First-principles data

InBP$_2$ (P$\bar{4}$m2) by r²SCAN+D3(BJ) -> calculated smallest direct gap 0.672 eV
AuAg (R$\bar{3}$m) by DFT-HSE06 (remark: doubtful: it includes the strain energy of another functional's geometry) -> E − E(P21/m) 8.93 meV per atom
BaAl2HfO6 (P4/mmm) by TASK -> m$_h$* (harmonic average over directions) 2.011 m0
La$_6$IrO$_{12}$ (R$\bar{3}$), biaxial ε$_∥$ = +3%, (0001) plane by DFT-r2SCAN -> net spin moment 0.16 Bohr magnetons per atom